Calculated properties

Y,H-codoped polar orthorhombic ZrO$_2$ (Pca2₁) with Y on 6.25% of cation sites and H on 3.12% of anion sites, no applied stress, one quasirandom Zr$_{30}$Y$_2$O$_{62}$H$_2$ supercell, single-domain homogeneous reversal, Pbcm-mediated, O crossing from one side of the cation planes to the other by r2SCAN+rVV10 (remark: this method missed its lab check; real films switch at far lower fields) → forward intrinsic coercive field (maximum-slope estimate from the switching path) 13.2 MV/cm, backward-switching intrinsic E$_c$, from the steepest gradient of the energy–polarization path 13.3 MV/cm
bare, unpassivated (10$\bar{1}$0) GaN, O atom (bonded to C, and to Ga of the surface) of intact adsorbed hexafluoroacetylacetone (enol), adsorbed at a surface density of 1.01 × 10¹⁴ per cm² by PBEsol ΔSCF on r2SCAN+rVV10 geometries (remark: its lab check passed, but had no case like this; at best metastable, as a reacted form is lower) → binding energy E$_b$ of the oxygen 1s level with respect to the vacuum level of the surface without adsorbates (calibrated to one measured line) 537.18 eV
reaction MoO(acac)2* → Mo(acac)2* + O* on Mo(111), acac: acetylacetonate by optB88-vdW//rev-vdW-DF2 (remark: this method puts whole depositions too far uphill) → surface reaction energy ΔE, each adsorbate in its own cell 0.04 eV
rutile SnO2 in P42/mnm, Mn migration by the interstitial mechanism, path: the lowest for long-range travel along one line, charge +2 by HSE06 (remark: not checked against measurements) → diffusion barrier 0.16 eV, migration volume (positive if pressure raises the barrier) 0.5 Å^3